Simulation summary

formula, symmetry, case, functional, longest Al–X distance (X = first-shell neighbor) [Å], out-of-plane strain normal to (010) [%]
Y4PtAl3, "Pmm2, #25", (010) in-plane biaxial strain of -1.5%, r²SCAN, 3.080, 1.362